r²SCAN+rVV10 predicts that the strontium tin sulfide SrSnS<sub>2</sub> (space group R-3m) has a formation energy of -1.41 eV/atom.
DFT (r2SCAN) predicts that the silver bismuth zirconium oxide AgBi<sub>16</sub>Zr<sub>15</sub>O<sub>56</sub> (space group P1) has a formation energy of -2.47 eV/atom.
DFT (r2SCAN) predicts that Nb5Rh6Sb6 (space group Cm) has a formation energy of -0.61 eV/atom.
hybrid DFT (HSE06) gives the sodium silver gallium oxide NaAgGa<sub>2</sub>O<sub>4</sub> (space group P2<sub>1</sub>) a formation energy of -1.59 eV/atom.
hybrid DFT (HSE06) gives SiC (space group P-3m1) a formation energy of -0.15 eV/atom. As measured, SiC (3C, F-43m) has a formation enthalpy of -62.7 kJ/mol (298 K).
r²SCAN+rVV10 predicts that Rb2Ba3RhTa3O13 (space group Cmcm) has a formation energy of -2.93 eV/atom.
DFT (r2SCAN) gives La<sub>4</sub>NiAl intermetallic (space group F-43m) a formation energy of -0.26 eV/atom.
r²SCAN+rVV10 gives pyrite-type CoTe<sub>2</sub> a formation energy of -0.18 eV/atom. When CoTe2 (Pnnm) is measured, the formation enthalpy is -19.5 kcal/mol (measured at 603-723 K, corrected to 298 K with estimated heat capacity change, emf cell).
r²SCAN+U gives FeCO<sub>3</sub> (space group C2/c) a formation energy of -1.61 eV/atom. When FeCO3 (R-3c) is measured, the formation enthalpy is -740.6 kJ/mol, or -1.535 eV/atom (298 K).
DFT (r2SCAN) gives the titanium nitride Ti<sub>3</sub>N<sub>4</sub> (space group Pm-3m) a formation energy of -1.42 eV/atom.
DFT-PBEsol gives the cobalt germanide Co<sub>3</sub>Ge<sub>2</sub> (space group Pnma) a formation energy of -0.25 eV/atom.
r²SCAN+rVV10 gives the scandium aluminum telluride ScAlTe (space group P4/nmm) a formation energy of -0.72 eV/atom.
r²SCAN+rVV10 predicts that the rhodium tin arsenide Rh<sub>2</sub>SnAs (space group Pmn2<sub>1</sub>) has a formation energy of -0.55 eV/atom.
DFT (r2SCAN) gives VRu<sub>3</sub> intermetallic (space group C2/m) a formation energy of -0.04 eV/atom.
DFT (r2SCAN) predicts that pyrite-type PtP<sub>2</sub> has a formation energy of -0.79 eV/atom.
r²SCAN+rVV10 gives Bi2O3 (space group P21/m) a formation energy of -1.25 eV/atom. In the lab, Bi2O3 (P21/c) shows a formation enthalpy of -138 kcal/mol, or -1.2 eV/atom (298 K).